{"formula": "α-cristobalite SiO2(101) terminated by 4.9 non-geminal single silanol groups per nm²", "case": "reaction O-SiMe2(NMe2)* + HCOOH → O-SiMe2(O2CH)* + HNMe2 (co-reactant's ligand exchange; following O-H* + SiMe2(NMe2)2 → O-SiMe2(NMe2)* + HNMe2; the grafted Si is bonded to one O of the surface), 1.63 nm² cell", "xc": "HSE06-D3(BJ)//r2SCAN+rVV10", "remark": "not checked against measurements", "adsorption energy before reaction, E(adsorbed) − E(separated) [eV]": -0.25, "reaction energy ΔE, separated reactants → separated products [eV]": -0.45, "ΔE_rxn from the separated reactants to the adsorbed products, prior to desorption [eV]": -0.73, "energy cost of desorbing the gaseous product from the surface [eV]": 0.28}
{"formula": "one Nb atom on free-standing graphene with a single C vacancy", "case": "where it lands", "xc": "r2SCAN+rVV10", "atoms-in-molecules (AIM) charge on Nb [e]": 1.47, "Hirshfeld spin population of Nb, N↑ − N↓ [μB]": 0.82, "net magnetic moment (spin) [μB]": 1, "shortest Nb–C distance d_min [Å]": 1.98}
{"formula": "aqueous conversion of [Sn(NO3)(OH)3(H2O)2] (octahedral, singlet, ligand bound by 1 O) to [Sn(NO3)(OH)3(H2O)] (trigonal bipyramidal, singlet, ligand bound by 1 O)", "case": "balanced by liquid water; ligand, in any protonation state: nitrate", "xc": "LC-ωPBE-D3(BJ)/SMD//B3LYP-D4 with no outer waters", "remark": "not checked against measurements", "standard free energy change ΔG° at 25 °C [kJ mol⁻¹]": 6.4}
{"formula": "gas-phase ion-pair formation e⁻ + Y(OMe)3 → Y(OMe)2⁺ + OCH3⁻ + e⁻", "xc": "B2GP-PLYP-D3(BJ)//ωB97X-D3(BJ)", "remark": "not checked against measurements", "thermochemical reaction threshold ΔE(0 K) [eV]": 8.68}
{"formula": "TaF2 on Si-terminated TaSi2(10-12)", "xc": "RPBE//rev-vdW-DF2", "remark": "the same calculation in rev-vdW-DF2 missed its lab check", "formation energy w.r.t. Ta(s) + HF(g) + H2(g) [eV]": -2.50}
{"formula": "c-BN", "case": "Na_i defect", "xc": "HSE06", "remark": "the carriers may be the host's own; a lower state may be missing; this method missed its lab check on levels", "emission FWHM at 300 K for hole capture in charge state 0 [eV]": 0.90}
{"formula": "gas-phase reaction Ru2O2F8 → 2 RuOF4", "xc": "CCSD(T)//PBE0-D3(BJ)", "remark": "not checked against measurements", "ΔH_d at 298 K (dissociation) [kJ mol⁻¹]": 26.0}
{"formula": "neutral Cl atom interacting with a neutral I atom in vacuum", "case": "lowest electronic state found", "xc": "scalar-relativistic r2SCAN", "E(HOMO) at a distance of 0.25 Å [eV]": -1.48, "E(HOMO) at a distance of 0.3 Å [eV]": -3.49, "E(HOMO) at a distance of 0.35 Å [eV]": -2.76, "E(HOMO) at a distance of 0.4 Å [eV]": -3.00, "E(HOMO) at a distance of 0.45 Å [eV]": -3.09, "E(HOMO) at a distance of 0.5 Å [eV]": -3.11}
{"formula": "a-InGaZnO4 (low density, 5.24 g/cc)", "case": "Zn atom (with a share of the trapped electrons; neighbours O at 1.93, 1.97 and 2.09 Å; nearest metal Ga at 2.51 Å; 1.72 Å from the defect) at an O vacancy (charge 0; the missing O was bonded to 1 In, 1 Ga and 1 Zn; nearest metals Ga at 1.5 Å, Zn at 1.7 Å, In at 2.3 Å, Zn at 3.0 Å and Zn at 3.2 Å)", "xc": "r²SCAN", "remark": "a learned potential made the glass; the structure isn't a minimum in HSE06", "additional s electron count in the atom's sphere compared with its defect-free value": 0.06}
{"formula": "tetragonal (P4mm) BaTiO3(001) sandwiched between short-circuited Au(001) electrodes", "case": "16 cation planes thick, ending in TiO2 below and BaO above, fcc Au strained to fit the film, abrupt single-domain model, polarized toward the top interface", "xc": "r2SCAN+rVV10", "remark": "not checked against measurements", "out-of-plane strain ε_zz in the middle of the film (vs. bulk at the same in-plane lattice constants) [%]": 0.0, "bulk ⟨Δz⟩ (mean out-of-plane polar cation–anion offset) [Å]": 0.14}
{"formula": "substitution of F⁻ for H2O in [CeF3(H2O)5]⁺ to form [CeF4(H2O)4] in aqueous solution", "xc": "r2SCAN-D4/SMD//B3LYP-D4 with no outer waters", "remark": "the same calculation in ωB97M-V/SMD missed its lab check; the method's mean absolute error on like measurements is 8.8 log units", "base-10 logarithm of the binding constant K at 25 °C": 19.5}
{"formula": "the gas-phase reaction SiCl3N(C(CH3)(NCH3))(CH3) → CH3NC(CH3)NCH2 + SiHCl3", "xc": "ωB97M-V//PBE0-D3(BJ)", "remark": "not checked against measurements", "ΔH_r(T = 298 K) [kJ mol⁻¹]": 213.5}
{"formula": "SiMe3(NMe2) adsorbed on bare Si0.5Ge0.5(100), with buckled dimers (p(2×2))", "case": "coverage 0.82 per nm², intact", "xc": "rev-vdW-DF2//r2SCAN+rVV10", "remark": "the same calculation in r2SCAN+rVV10 missed its lab check; one random arrangement of the alloy", "binding energy to the surface (negative if bound) [eV]": -1.39}
{"formula": "gas-phase reaction [La(iBu)3]2 → 2 La(iBu)3", "xc": "ωB97M(2)//PBE0-D3(BJ)", "remark": "not checked against measurements", "enthalpy change of dissociation at 298 K [kJ mol⁻¹]": 183.3}
{"formula": "gas-phase reaction WBr2 → WBr + Br", "xc": "ωB97M(2)//PBE0-D3(BJ)", "remark": "a ground state's spin is unsure", "BDE_298 [kJ mol⁻¹]": 383.7}
{"formula": "(Ca, Hf)-codoped w-AlN with Ca on 4.17% and Hf on 4.17% of cation sites", "case": "stress-free, one quasi-random Al44Ca2Hf2N48 cell", "xc": "r²SCAN", "remark": "the same calculation in r2SCAN+rVV10 missed its lab check", "k_t² [%]": 8.7}
{"formula": "WSe2 multilayer (N = 4) with the atomic-plane sequence AbA CaC AbA BcB", "case": "sites lettered from the bottom, anions in capitals", "xc": "HSE06 on r2SCAN+rVV10 geometries", "remark": "not checked against measurements", "layer 1 character of the conduction-band minimum (bottom layer = 1) [%]": 16, "layer 2 character of the conduction-band minimum (bottom layer = 1) [%]": 44, "layer 3 character of the conduction-band minimum (bottom layer = 1) [%]": 31, "layer 4 character of the conduction-band minimum (bottom layer = 1) [%]": 9}
{"formula": "Sc-substituted wurtzite AlN (41.7% cation-site substitution)", "case": "(0001) film at +2% biaxial strain, one quasi-random Al28Sc20N48 cell, single domain", "xc": "r²SCAN", "remark": "not checked against measurements; functionals disagree widely", "piezoelectric tensor component e33 [C/m2]": 3.73}
{"formula": "gaseous Si(OMe)4", "case": "name: tetramethoxysilane", "xc": "PBE0-D3(BJ)//ωB97X-D3(BJ)", "remark": "not checked against measurements", "vertical IP [eV]": 9.88, "first adiabatic ionization energy [eV]": 9.30}
{"formula": "neutral K atom interacting with a neutral Ag atom in vacuum", "case": "lowest electronic state found, relative to the separate atoms", "xc": "scalar-relativistic r2SCAN", "remark": "not checked against measurements", "interaction potential at an internuclear distance of 0.25 Å [eV]": 9337.4, "interaction potential at an internuclear distance of 0.3 Å [eV]": 6235.0, "interaction potential at an internuclear distance of 0.35 Å [eV]": 4232.8, "interaction potential at an internuclear distance of 0.4 Å [eV]": 2957.8, "interaction potential at an internuclear distance of 0.45 Å [eV]": 2137.4, "interaction potential at an internuclear distance of 0.5 Å [eV]": 1585.2}
{"formula": "the gas-phase reaction PCl2(OSiMe3) → PCl2 + OSiMe3", "xc": "ωB97M-V//PBE0-D3(BJ)", "remark": "not checked against measurements", "BDE_298 [kJ mol⁻¹]": 432.7, "Gibbs free energy of reaction at 298 K and 1 bar [kJ mol⁻¹]": 377, "Gibbs free energy of reaction at 500 K and 1 bar [kJ mol⁻¹]": 337, "Gibbs free energy of reaction at 700 K and 1 bar [kJ mol⁻¹]": 298}
{"formula": "CH2C(CH2)NCHC* → CH2C(CH2)N* + CHC* on Si-terminated NiSi2(111)", "xc": "rev-vdW-DF2", "remark": "not checked against measurements", "ΔE_r (each adsorbed species calculated separately) [eV]": 0.50}
{"formula": "defect complex of an oxygen vacancy and an added nitrogen atom near the a-Al2O3/a-In3GaZn2O8 heterointerface", "case": "0.6 Å into the amorphous In3GaZn2O8 from interface 2", "xc": "HISS", "remark": "one site in one model; the glass itself may hold the carrier; the same calculation in HSE06 missed its lab check", "defect level (0/-1) above E_V of a-In3GaZn2O8 [eV]": 2.33}
{"formula": "CH4 on CHC-precovered Rh(111) (4.0 CHC/nm²)", "case": "1.01 nm² cell", "xc": "optB88-vdW//rev-vdW-DF2", "remark": "the same calculation in rev-vdW-DF2 missed its lab check on clean surfaces; the surface itself rearranges", "ΔE_ads (negative for stable adsorption) [eV]": -0.29, "change in E_ads with respect to the pristine surface (positive = less strongly bound) [eV]": -0.10}